DFT results

Crystal; Space group; Case; Functional; Result
quartz (silicon(IV) oxide); P3_221; P dopant on a Si site adjacent to a S dopant on an O site (P(Si)–S(O)), C1-symmetric defect with net charge +1; PBEsol at r²SCAN's lattice; mean distance from P to 3 O neighbours (for the defect's P) 1.552 Å
InGaZnO4; P2/m, #10; Tc atom occupying a Ga lattice site, Ga and Zn ordered in rows, charge +3, spin 1/2, about Cs symmetry, nucleus: Ga with 5 O at 1.84 to 2.09 Å, 3.44 Å from the atom with the most spin, mean of 2 alike; r²SCAN on HSE06 geometries; "quadrupole coupling eQVzz/h of ⁶⁹Ga 42.5 MHz; net spin on the atom (in its Voronoi cell) 0.001 electrons"